Calculated properties

* TaMo₃Se₆Te₂ in #8, -2% uniaxial strain along [100]: HSE06+D3(BJ) electronic DOS in a window of about ±0.4 eV centered on the Fermi energy 0.268 states/eV per atom
* Pu2C3-type Y₂C₃: revTPSS electronic DOS in a window of about ±0.4 eV centered on the Fermi energy 0.342 states/eV per atom
* Nb2MoO6 in P-31m, P-31m order with 67% unlike pairs: PBEsol electronic DOS in a window of about ±0.4 eV centered on the Fermi energy 0.669 states/eV per atom
* BaVMnP₂ in #5: r2SCAN (remark: doubtful) electronic DOS in a window of about ±0.4 eV centered on the Fermi energy 0.458 states/eV per atom, spin polarization around the Fermi energy -24.86 %, largest atomic spin magnetic moment 3.856 μB, E − E(I4̄m2 ordering) 57.49 meV atom⁻¹
* Ag₃SbO₄ in #15: PBEsol electronic DOS in a window of about ±0.4 eV centered on the Fermi energy 0.293 states/eV per atom
* NiVO₄ in #13, at 6 GPa: r2SCAN electronic DOS in a window of about ±0.4 eV centered on the Fermi energy 0.282 states/eV per atom, spin polarization around the Fermi energy 84.70 %, largest atomic spin magnetic moment 0.880 μB
* Hf₃TiSe₅Te₃ in #156: TASK electronic DOS in a window of about ±0.4 eV centered on the Fermi energy 0.220 states/eV per atom
* VSn₄S₆Se₄ in #156: BEEF-vdW electronic DOS in a window of about ±0.4 eV centered on the Fermi energy 0.267 states/eV per atom, spin polarization around the Fermi energy 62.35 %, largest atomic spin magnetic moment 1.407 μB
* Pt5NiP in P4/mmm: LDA electronic DOS in a window of about ±0.4 eV centered on the Fermi energy 1.042 states/eV per atom, largest atomic spin magnetic moment 0.749 μB
* Zr₂FeSi₃ in #194: PBEsol electronic DOS in a window of about ±0.4 eV centered on the Fermi energy 0.664 states/eV per atom, shear modulus (VRH average) 106.3 GPa, Hill-averaged Young's modulus 266.0 GPa, elastic tensor component C11 297.6 GPa, elastic tensor component C12 107.5 GPa, elastic tensor component C13 107.8 GPa
* CuO in P3221: rev-vdW-DF2 electronic DOS in a window of about ±0.4 eV centered on the Fermi energy 0.716 states/eV per atom
* Pt₅Si₂ in #15: PBEsol electronic DOS in a window of about ±0.4 eV centered on the Fermi energy 0.386 states/eV per atom